Task: estimate the PET-MAD-S 1.6 (machine-learned potential) result for Mo2 Nb1 Rh1 Ta2 (space group I4/mmm).
Answer: formation enthalpy -0.33 eV per atom

Q: What does HSE06 hybrid DFT give for Be1 Cu1 Ga1 S3 (space group Cm)?
A: The mass per unit volume is 3.819 g cm⁻³, the average nearest-neighbor distance ⟨d_NN⟩ is 2.160 Å, the lattice parameter a is 12.10 Å, the unit-cell edge length b is 3.637 Å, the lattice parameter c is 5.220 Å and the β (conventional cell) is 115.5 degrees.

Q: What does DFT-LDA give for Au1 Ge2 La1 Mg1 (space group I-4m2)?
A: The D(E) averaged from about 0.2 eV below to about 0.2 eV above E_F is 0.520 states/eV per atom.

Task: estimate the DFT (PBEsol) result for Au3 Bi2 K1 Rb2 (space group R-3m) (at 3 GPa).
Answer: dilatation ΔV/V -10.72 %

Q: What does r2SCAN meta-GGA give for MgY2Rh2 (space group Immm) (at 1.5 GPa) (remark: without LO-TO splitting)?
A: The maximum zone-center phonon frequency (no LO-TO splitting) is 322 cm⁻¹.

Q: What does DFT (PBEsol) give for HfZrGe (space group P4/nmm)?
A: The minimum optical phonon frequency ω_min at the Γ point (imaginary modes negative) is 86.34 cm⁻¹, the 300 K lattice-scattering resistivity in the basal plane is 29.05 μΩ·cm, the phonon resistivity ρ_ph parallel to c at T = 300 K is 36.01 μΩ·cm, the electron-phonon coupling strength λ is 0.438 and the mean free path of electrons at 300 K is 5.383 nm.

Task: estimate the r2SCAN meta-GGA result for Bi1 Sb1 Tl2 (space group I-42d).
Answer: atomic volume 39.3 Å³ per atom

Q: What does r2SCAN meta-GGA give for Al1 B1 P2 (space group P3m1) (at 2.5 GPa)?
A: The dilatation ΔV/V is -2.173 %.